Simulation summary

InGaZnO<sub>4</sub> in the amorphous phase, In atom (bonded to 6 O; 3.02 Å from the defect) at interstitial H (charge +1; as a hydroxyl; nearest metals Ga at 2.5 Å, Zn at 2.5 Å, Zn at 2.7 Å, Ga at 2.8 Å and Ga at 3.0 Å); r2SCAN meta-GGA (remark: such values missed their lab check, which had only other elements; a learned potential made the glass; includes a lasting rearrangement of the glass); nuclear quadrupole interaction constant C_Q(¹¹⁵In): 201 MHz; η<sub>Q</sub>: 0.73